Simulation summary

compound & system & method & remark & Morse-corrected vibrational frequency [cm^-1] \\
\hline
hydroxylated α-cristobalite SiO2(101) (single silanols, 4.9 OH/nm²) & band of the O-H stretch of hydrogen-bonded OH bonded to Si (the lower in wavenumber of 2 such; one mode per cell) at the reacting site before the step Sn-O-H* + HfCl4 → Sn-O-HfCl3* + HCl (earlier: SnCl4 binds at O-H and loses Cl as HCl, then H2O replaces the grafted group's Cl with OH, releasing HCl (three times)), cell covering 1.6 square nanometres & r2SCAN+rVV10 & such values missed their lab check in r2SCAN+rVV10; rough for a hydrogen-bonded group & 3108 \\
(0001)-oriented β-Si3N4 with 6.0 NH2 and 6.0 NH surface species per nm² & band of the N-H stretch of weakly hydrogen-bonded NH bonded to Hf and Si (one mode per cell) at the reacting site after the step N-Hf(NH2)(NMe2)2* + NH3 → N-Hf(NH2)2(NMe2)* + HNMe2 (earlier: Hf(NMe2)4 binds at N-H and loses NMe2 as HNMe2, then NH3 replaces the grafted group's NMe2 with NH2, releasing HNMe2), cell covering 1.5 square nanometres & r2SCAN+rVV10 & such values missed their lab check in r2SCAN+rVV10; the product may have lower forms; rough for a hydrogen-bonded group & 3382 \\